DFT results

We ran TASK on an O vacancy near the interface of amorphous HfO2 on monolayer WSe2 (3.5 Å into the amorphous HfO2 from interface 2, at a site bonded to 4 Hf) (remark: one site in one model; one charge is only metastable; not converged with the cell's size; the same calculation in HSE06 missed its lab check) and found that its +1/0 transition energy above the valence-band top of single-layer WSe2 is 1.67 eV.